First-principles data

formula	system	theory	remark	¹⁷O quadrupolar coupling constant C_Q [MHz]	asymmetry parameter of the nuclear quadrupole interaction
amorphous InGaZnO₄ (a-InGaZnO₄)	O atom (bonded to 2 In and 2 Zn; 2.76 Å from the defect) at an O vacancy holding two H (charge +2; as one H on metal and a hydroxyl; the missing O was bonded to 3 In and 1 Ga; nearest metals In at 2.1 Å, In at 2.2 Å, Ga at 2.3 Å, In at 2.4 Å and Ga at 3.4 Å)	r²SCAN	such values missed their lab check; a learned potential made the glass	1.93	0.35